| formula | symmetry | case | method | remark | result |
|---|---|---|---|---|---|
| CdHg2Zn2S5 | Imm2 | +0.75% biaxial strain in the (010) plane | PET-MAD-S 1.6 (machine-learned potential) | - | elastic strain energy 0.772 meV atom⁻¹; avg. in-plane stress (+ = tension) 0.707 GPa |
| Fe2Co2PtNi | Amm2 | +2.4% biaxial strain in the (010) plane, other dimensions held | GGA-PBEsol | doubtful | elastic strain energy 18.63 meV atom⁻¹ |
| GaAl<sub>2</sub>Sb<sub>2</sub>As | P3m1 | under biaxial strain of +3% in the (10-10) plane | r²SCAN | - | elastic strain energy 18.05 meV atom⁻¹; avg. in-plane stress (+ = tension) 3.452 GPa |
| potassium copper hydride (KCuH<sub>3</sub>) | I4/mcm | under biaxial strain of +3% in the (001) plane | PET-OMAD-S (machine-learned potential) | - | elastic strain energy 3.167 meV atom⁻¹; avg. in-plane stress (+ = tension) 1.430 GPa |
| Ag-Cu-Ni-Sn compound AgCu<sub>3</sub>Ni<sub>2</sub>Sn<sub>2</sub> | Amm2 | under biaxial strain of +1.5% in the (010) plane | PET-MAD-S 1.6 (machine-learned potential) | - | elastic strain energy 2.892 meV atom⁻¹; avg. in-plane stress (+ = tension) 2.185 GPa |
| ScGe2SbS5 | - | sheet, +1% biaxial strain in its plane | PET-MAD-S 1.6 (machine-learned potential) | - | elastic strain energy 1.385 meV atom⁻¹; average in-plane stress (tensile positive) 1.552 N/m |
| zirconium titanium selenide (ZrTiSe<sub>4</sub>) | P2/m | under biaxial strain of -1.2% in the (100) plane | r2SCAN+D3(BJ) | - | elastic strain energy 3.286 meV atom⁻¹; avg. in-plane stress (+ = tension) -1.702 GPa |
| MgHgSeTe | R3m | uniaxial strain ∥ [1-100]: -4.5%, transverse dimensions constant | r²SCAN | - | elastic strain energy 14.27 meV atom⁻¹; uniaxial stress σ (positive in tension) -3.301 GPa |